Within PBEsol on HSE06 geometries, Ge_{Si}-B_{Si} in 4H-SiC (P63mc, hexagonal) (4H polytype, charge 0, spin 1/2, on the hexagonal site of Si and the hexagonal site of Si, about C1 symmetry, nucleus: C with 3 Si at 1.86 Å, with the most spin) is found to have an isotropic ¹³C hyperfine coupling a of 55.0 MHz, an axial ¹³C hyperfine coupling b (A∥ = a + 2b) of 39.5 MHz and a net spin on the atom (in its Voronoi cell) of 0.440 electrons.